First-principles data

Compound & Space group & Case & Theory & Volume [Å3/atom] \\
\hline
ordered Sn$_{0.25}$Ge$_{0.75}$Se$_{0.5}$Te$_{0.5}$ & #8 & - & HSE06 hybrid DFT & 26.7 \\
CaSnF$_6$ & #225 & - & DFT-LDA & 17.9 \\
Sc$_2$RuNi & #123 & P = 20 GPa & AM05 & 13.9 \\
MgLi2SnTe4 & I-4 & at 1 GPa & PET-OMAD-S (machine-learned potential) & 31.0 \\